Computed values

formula & space group & case & functional & remark & result \\
\hline
MgPbSn2Te4 & P2/m & - & GAM & - & volume 35 Å³/atom \\
Li2HgSiS2Se2 & Ama2 & - & r²SCAN & - & volume 23 Å³/atom \\
Tl3Bi3Te5Se & Cm & - & GGA-PBEsol & - & bulk modulus 34 GPa \\
AgPtAu6 & I4/mmm & - & r²SCAN & - & elastic constant C33 178.8 GPa; elastic constant C44 39.68 GPa; Poisson's ratio (Hill average) 0.423; longitudinal speed of sound in a polycrystal 3.284 km/s; transverse speed of sound in a polycrystal 1.200 km/s; elastic Debye temperature 157.1 K \\
RaPtCl6 & R-3m & - & GGA-PBEsol & - & shear modulus (Hill average) 10.79 GPa; Young's modulus (Hill average) 28.20 GPa; elastic constant C11 28.35 GPa; elastic constant C12 15.93 GPa; elastic constant C13 19.60 GPa \\
MgGaAlSe2TeS & P1 & P1 order with 50% unlike pairs & r²SCAN & - & volume 26 Å³/atom \\
Ag2Cu3In5 & P3m1 & - & GGA-PBEsol & - & calculated band gap 0.0 eV \\
YAgTe2 & P-3m1 & - & GGA-PBEsol & - & calculated band gap 0.3 eV \\
Mg2Y2O5 & P63/mmc & - & r²SCAN & - & mean electron effective mass 0.45 m_e \\
SnC2N2Se2 & P-1 & on the lattice of SnC2N2S2 & HLE16 & doubtful & hole mass (harmonic mean over directions) 0.785 m_e \\
MgSc2O4 & Cmce & - & r²SCAN & - & formation energy -3.4 eV/atom \\
Si3C4 & C2/m & - & r²SCAN & - & hole mass (harmonic mean over directions) 0.433 m_e \\
La2Mo4O15 & P21/c & -0.5% biaxial strain in the (001) plane & optB88-vdW & - & calculated band gap 3.2 eV \\
BaMg2LaMn & P4/mmm & - & r²SCAN & - & calculated band gap 0.0 eV \\
Cd2Zn2Se3Te & C2 & +0.5% biaxial strain in the (001) plane & HSE & - & calculated smallest direct gap 1.678 eV; hole mass (harmonic mean over directions) 0.271 m_e; energy relative to the unstrained cell 0.209 meV/atom; mean in-plane stress, positive in tension 0.368 GPa \\
BAl6P6Sb & R3m & - & PET-OMAD-S (machine-learned potential) & without LO-TO splitting & highest zone-center phonon frequency 700 cm-1 \\
Ca2CrO4 & I4/mmm & - & optPBE-vdW & - & volume 12 Å³/atom \\
FePt4Zn & P4/mmm & - & GGA-PBEsol & - & elastic constant C13 192.2 GPa; elastic constant C33 312.8 GPa; elastic constant C44 98.95 GPa; largest spin moment on one atom 2.922 μB; magnetocrystalline anisotropy (positive for an easy axis) 0.604 meV/atom; magnetocrystalline anisotropy per volume (positive for an easy axis) 6.850 MJ/m³ \\
TiNbGa2As2 & P4mm & - & HSE & - & elastic constant C33 227.8 GPa; elastic constant C44 37.91 GPa; Poisson's ratio (Hill average) 0.288; longitudinal speed of sound in a polycrystal 5.422 km/s; transverse speed of sound in a polycrystal 2.958 km/s; elastic Debye temperature 383.6 K \\
alpha-Ti & - & - & HSE & doubtful: the average over energy may be far from the value at the Fermi level itself, and can even change the other way & density of states within about 0.2 eV of the Fermi level 0.519 states/eV per atom \\
Ti2Fe & I4/mmm & +0.5% biaxial strain in the (110) plane & PBEsol+DMFT & - & largest lasting moment of a d shell in the paramagnet 0.235 μB; largest instantaneous moment of a d shell 1.677 μB; mass enhancement of the quasiparticles 1.260 \\
CoPt3GeSi3 & Pm & biaxial ε∥ = -0.8%, (010) plane & GGA-PBEsol & - & density of states within about 0.2 eV of the Fermi level 0.275 states/eV per atom; energy relative to the unstrained cell 1.365 meV/atom; mean in-plane stress, positive in tension -1.946 GPa \\
Au8SF6 & R-3 & - & PET-MAD-S 1.6+D3(BJ) (machine-learned potential) & - & volume 16 Å³/atom \\
C16H4F6P2O2 & P-1 & - & LDA & doubtful & hole mass (harmonic mean over directions) 2.775 m_e \\